Calculated properties

crystal, space group, system, method, remark, result
aqueous [Hf(C2O4)(OH)2(H2O)3], -, "pentagonal bipyramidal, singlet, ligand bound by 2 carboxyl O; ligand, in any protonation state: oxalate", B3LYP-D4/C-PCM with no outer waters, -, highest harmonic frequency 3832 cm⁻¹
atomic Si adsorbed on Si-terminated CoSi2(111) precovered with 16.1 Si per nm², -, simulation cell of 1.12 nm² in the surface plane, r²SCAN+rVV10//rev-vdW-DF2, the same calculation in rev-vdW-DF2 missed its lab check on clean surfaces, formation energy relative to SiH4(g) and H2(g) 0.22 eV; adsorption energy penalty vs. the clean surface (positive = weaker binding) 0.53 eV
rutile SnO2, -, "defect pair of a fluorine substitutional on oxygen and an aluminum substitutional on tin (FO–AlSn), most stable geometry for each charge state", HSE06, not checked against measurements, "defect relaxation volume for q = 0 -6.7 Å3; strain derivative of the formation energy in charge state 0 under tensile biaxial strain in the (001) plane 69 meV/%; formation energy change per unit tensile strain under [100] uniaxial stress, defect charge 0 14 meV/%"
selenium ad-atom on a single freestanding sheet of 2H-phase MoS2, -, -, rev-vdW-DF2, -, charge state with the lowest formation energy at midgap EF 0.00 e
Pca2₁ Hf0.75Zr0.25O2 with an uncompensated oxygen-vacancy concentration of 6.25% of the O sublattice, -, "stress-free, Hf24Zr8O60 SQS supercell, one configuration", r²SCAN+rVV10, -, unit-cell volume per cation site 33.04 Å3; average polar anion displacement relative to the fluorite structure 0.303 Å
Si2H6 adsorbed on Si-terminated MnP-type RhSi(011) (axes b < a < c), -, -, rev-vdW-DF2, "this method missed its lab check; some starts fell apart, so it may be short-lived", adsorption energy E_ads (negative = bound) -0.86 eV; formation energy relative to SiH4(g) and H2(g) -0.75 eV
GaN (gallium nitride), -, "manganese substitutional on gallium (MnGa), charge -1, spin 5/2, about C3v symmetry, nucleus: Ga with 4 N at 1.90 to 1.96 Å, 3.19 Å from the atom with the most spin, mean of 6 alike", r²SCAN on HSE06 geometries, the isotropic part lacks core polarization; in a test radical the isotropic part was over 25% off the all-electron value, "A_iso(⁶⁹Ga) 10.3 MHz; b(⁶⁹Ga) (axial hf term, A∥ = a + 2b) 0.53 MHz"
Ag, No. 225, "[1-10] step on the (110) surface, average over 11-fold coordinated Ag atoms (neighbors within 3.44 Å) on the stepped (7 7 -1) surface with 14.2 Å wide terraces and unreconstructed single-layer steps", PBEsol, -, outward displacement from the bulk position normal to the vicinal surface 0.04 Å; average bond length change relative to bulk -0.4 %; mean energy of the filled d states (EF set to zero) -4.34 eV
dissociative electron attachment to gas-phase ZrHCl yielding ZrCl⁻ + H, -, -, CCSD(T)//ωB97X-D3(BJ), not checked against measurements, thermodynamic energy threshold E_thr at 0 K 1.88 eV
"Si-N bond breaking by H2O (H2SO4-assisted, aqueous, Si3N4 cluster model Si(NH2)3-NHSiH3)", -, "associative mechanism, 3 additional explicit waters, preformed etchant complex at 1 mol/L", ωB97M-V/SMD//B3LYP-D4, this method missed its lab check, "ΔG (separated reactants → TS4, Si–O bond forms, T = 25 °C) -67.8 kJ/mol; ΔG of adduct intermediate IM4 with respect to the separate reactants at 25 °C -100.6 kJ/mol; Gibbs free energy of the fifth intermediate (adduct) relative to the separated reactants at 25 °C -113.4 kJ/mol; G_rel of intermediate 6 (adduct, 25 °C, zero at isolated reactants) -135.6 kJ/mol; Gibbs energy of the seventh transition state relative to the separated reactants (Si-N breaks, 25 °C) -104.0 kJ/mol; Gibbs free energy of the product complex relative to the separated reactants at 25 °C -128.5 kJ/mol"
tetragonal P42/nmc ZrO2 with In substituting 6.25% of the cation sites and charge-compensating vacancies on 1.56% of the O sites, -, "+2% biaxial strain relative to the polar phase's (111) plane, lowest-energy orientation for this phase, one Zr30In2O63 SQS cell", r²SCAN+rVV10, "the tetragonal cell is distorted, and is tetragonal only on average", unit-cell volume per cation site 34.36 Å3; average biaxial film stress σf (compressive negative) 2.6 GPa
AlI adsorbed on Mo(321), -, -, detailed balance with unit sticking on rev-vdW-DF2, this method missed its lab check on binding energies, log10 of the thermal desorption rate constant k_des in s⁻¹ at 200 °C -26.5; log10 of the thermal desorption rate constant k_des in s⁻¹ at 300 °C -19.0; log10 of the thermal desorption rate constant k_des in s⁻¹ at 400 °C -13.8
amorphous In-Ga-Zn oxide (In:Ga:Zn = 3:1:2), -, "In atom (neighbours O at 2.08, 2.08, 2.14, 2.18 and 2.30 Å; H at 2.44 Å; nearest metal In at 3.05 Å; 2.44 Å from the defect) at interstitial H (charge 0; as H on metal; nearest metals Zn at 1.9 Å, In at 2.1 Å, In at 2.4 Å, Zn at 2.8 Å and In at 3.3 Å)", HSE06 on r²SCAN geometries, a learned potential made the glass; the structure isn't a minimum in HSE06; this method's Ga and In couplings were 30 to 70% too small in two measured radicals; the isotropic part lacks core polarization; this form is never the stable one in HSE06, A_iso(¹¹⁵In) -98.0 MHz; principal value of A(¹¹⁵In) with the smallest magnitude -91.0 MHz; ¹¹⁵In HFCC (intermediate-magnitude principal component) -100 MHz; principal ¹¹⁵In hyperfine coupling constant of greatest magnitude -103 MHz
interstitially incorporated Mo in H-containing amorphous SiBCN (8% H), -, "net charge +2, Fermi energy at midgap, cell average over ground-state sites", DD-PBE0 on r²SCAN geometries, not checked against measurements; the glass is a bond-switching model; charge or spin leaves the guest in some cells; the guest binds to a flaw of the glass in some cells; the glass settled further in some cells, dissolution energy with respect to a free Mo atom -3.33 eV
clean Ru(0001) vs. SiOCH modelled as methylated a-SiO2 with 2.8 Si-CH3/nm² and 1.4 OH/nm², -, "initial uptake of dicarbonyl(cyclopentadienyl)cobalt after the inhibitor aniline (100 Pa; a full layer wherever it stays), partial pressure of the precursor: 10 Pa", transition-state theory on optB88-vdW//r²SCAN+rVV10 (no better than guessing on published processes), "r2SCAN+rVV10 missed its lab check on sticking probabilities; first steps on ideal surfaces, not a film's selectivity; one patch of a glass that a learned potential made; the slab may have a lower form; this approach missed its lab check on selectivity; uptake on Ru(0001) may be too high; uptake on SiOCH is rough", orders of magnitude by which uptake on Ru(0001) is faster than on SiOCH at 150 °C 15.0; orders of magnitude by which uptake on Ru(0001) is faster than on SiOCH at 250 °C 12.6; orders of magnitude by which uptake on Ru(0001) is faster than on SiOCH at 350 °C 11.3
rock salt Al0.75Sc0.25N with Gd on 8.33% of the cation sites, -, "stress-free, one quasi-random Al32Sc12Gd4N48 cell", r²SCAN+rVV10, -, unit-cell volume per cation site 19.52 Å3
aqueous species Sc(C3H2O4)(H2O)4⁺, -, "octahedral, singlet, ligand bound by 2 carboxyl O; ligand, in any protonation state: malonate", ωB97M-V/SMD//B3LYP-D4 with no outer waters, -, "Wiberg bond order, Sc–carboxyl O (minimum) 0.55; highest Sc–O(carboxyl) Wiberg bond order 0.57; lowest Sc–H2O bond order (Wiberg) 0.33; maximum Sc–OH₂ Wiberg bond index 0.36"
N interstitial at the asymmetric 70° (10 -6 -4 1)/(8 -6 -2 -9) grain boundary in hcp Ru, -, "site no. 42 of 130 in order of increasing energy from a machine-learning potential, 0.99 solutes per nm²", LAK + Landauer transport, the same calculation in r2SCAN missed its lab check on pure metals' clean boundaries, "solute contribution to the specific grain boundary resistance 0.079 fΩ m²; specific resistance 0.844 fΩ m²; average electron reflection coefficient, incident from the (10 -6 -4 1) grain 54.4 %; average electron reflection coefficient, incident from the (8 -6 -2 -9) grain 59.9 %; Landauer–Büttiker conductance per unit area 0.6769 ×10¹⁵ S/m²"
amorphous In-Zn oxide (In:Zn = 1:5), -, "O atom (bonded to 3 In and 1 Zn; 3.17 Å from the defect) at an O vacancy (charge 0; the missing O was bonded to 3 In and 2 Zn; nearest metals In at 1.5 Å, Zn at 2.2 Å, Zn at 2.3 Å, In at 2.6 Å and In at 2.6 Å)", r2SCAN, not checked against measurements; a learned potential made the glass; with the core hole its sign may differ, "O 1s binding energy shift in the initial-state approximation, relative to the O mean in the pristine film 0.01 eV; initial-state O 1s core-level shift (CLS) from the same atom's binding energy in the pristine structure 0.01 eV"
Si vacancy with added 3 H near the interface of SiO2 on Si(001) (model 3), -, "located in Si, interface 1 at a distance of 3.4 Å", HISS, one site in one model; a nearby site is lower; a lower state of another sort isn't counted; includes a wider rearrangement of the stack; not checked against measurements, "energy change on passivation, with atoms exchanged with H2 molecules and the Fermi level at the centre of the silicon band gap (negative if energy is released) -2.44 eV"
rock-salt ZrN, -, "diffusion of interstitial hydrogen, path: the lowest for long-range travel", PBEsol, not checked against measurements, "migration energy barrier 1.33 eV; volume of migration, defined as +∂Em/∂p 1.8 Å3; rate of change of the diffusion barrier with equibiaxial tensile strain in the (001) plane, lowest value over orientations -127 meV/%; strain derivative of the migration barrier for biaxial strain in the (001) plane (tensile positive), maximum over orientations -9 meV/%; lowest (signed) strain coefficient of the migration energy among orientations, under uniaxial tension along [100] -53 meV/%; (∂Em/∂ε)_max over orientations, uniaxial stress along [100], tension positive 46 meV/%"
"oxygen-deficient HfO2 in the antipolar Pbca phase, with 1.56% of oxygen sites empty and no charge compensation", -, "in-plane lattice fixed to that of the (001)-oriented polar phase under -2% biaxial strain, own lowest-energy orientation, Hf32O63 supercell", r²SCAN+rVV10, -, CN_eff(Hf) 6.7; average length of bonds to Hf 2.133 Å; CN_eff(O) 3.4; average length of bonds to O 2.131 Å
SiO2, -, "recoiling Si atom, α-quartz structure, bonded to 4 O, 180-atom cell at 0 K, kicked along [0.5 0.5 -1 -0.51], 36° from pointing at a bonded neighbour, on a line that passes 0.7 Å from the O atom 3.4 Å ahead", r²SCAN molecular dynamics, -, peak kinetic energy of any non-PKA atom (39.1 eV recoil) 9.1 eV; peak kinetic energy of any non-PKA atom (42.8 eV recoil) 9.7 eV
splitting of a free SnS2 molecule into neutral SnS and S fragments, -, -, ωB97M-V//ωB97X-D3(BJ), not checked against measurements, BDE at 0 K 2.35 eV
Ga2O3 (gallium oxide), No. 12, "prototype: β-Ga2O3, cell: b < c < a, beta = 104°, uniaxial strain ⊥ (100), lateral cell vectors fixed", HSE06 on r²SCAN geometries, past the first instability in r2SCAN; on a coarse k-mesh that may miss the band edges, Eg at the highest stress reached with r2SCAN 3.41 eV
InGaZnO4 (indium gallium zinc oxide), No. 10, "defect pair of interstitial oxygen and a tin substitutional on indium (O_i–Sn_In), Ga and Zn ordered in rows, charge +1, on the In site with 6 O at 2.15 to 2.21 Å and the O site with 1 Ga at 1.94 Å and 3 In at 2.21 to 2.23 Å, atom: O with 1 O at 1.45 Å, 1 Sn at 2.06 Å and 1 In at 2.14 Å, bonded to the defect's own O", HSE06 ΔSCF on r²SCAN geometries, such values missed their lab check, O 1s XPS chemical shift vs. the equivalent site in the defect-free crystal 2.51 eV; O 1s core-level binding energy shift relative to the average over O sites in the perfect crystal 2.41 eV
clean GaN(11-20), -, "reaction Mg (adatom) + Ga (top layer) → Mg (top layer) + Ga (adatom) (an adatom's exchange into the top layer), 1.14 nm² cell", rev-vdW-DF2//r²SCAN+rVV10, not checked against measurements, reaction energy ΔE -0.80 eV
gas-phase reaction Co(acac)3 + HF → CoF(acac)2 + Hacac, -, acac: acetylacetonato, transition-state theory on ωB97M-V//PBE0-D3(BJ), not checked against measurements; the products need a change of spin; the barrier from the reactants' complex may be much higher, "log10(k_obs/s⁻¹) under pseudo-first-order conditions, 100 Pa co-reactant, 200 °C -7.8; log10(k_obs/s⁻¹) under pseudo-first-order conditions, 100 Pa co-reactant, 300 °C -5.8; log10(k_obs/s⁻¹) under pseudo-first-order conditions, 100 Pa co-reactant, 400 °C -4.3"
Ni-doped polar orthorhombic ZrO2 (Pca2₁) with Ni on 6.25% of cation sites and charge-compensating vacancies on 3.12% of O sites, -, "unstressed, one Zr30Ni2O62 SQS, +P to −P along the lowest unconstrained path located, 32 f.u. switched", HSE06 on r²SCAN+rVV10 geometries, -, calculated VBM–CBM gap (at the transition state) 4.41 eV
gas-phase dissociation WCl5(PMe3) → WCl4(PMe3) + Cl, -, -, PBE0-D3(BJ)//ωB97X-D3(BJ), not checked against measurements, BDE at 0 K 2.70 eV
gas-phase dissociation Ru(allyl)(CO)⁺ → Ru(CO)⁺ + allyl, -, -, ωB97M-V//ωB97X-D3(BJ), not checked against measurements, fragmentation energy at 0 K 3.28 eV
"a-SiCN:H (21 at.% H, Si46N32C26H28)", -, one H2O molecule, rev-vdW-DF2 on r²SCAN+rVV10 geometries, "not checked against measurements; the glass is a bond-switching model; for the intact gas, which may also react with the glass; may be too low, as a cell with no path isn't counted; in some cells a lower path may be missing", "permeation energy barrier ΔE_perm (top of the easiest pathway through the glass, with the free gas as zero), median value for 4 cells 1.14 eV; activation energy for diffusion, from the most stable site to the top of the easiest path through the glass (median of 4 cells) 1.81 eV"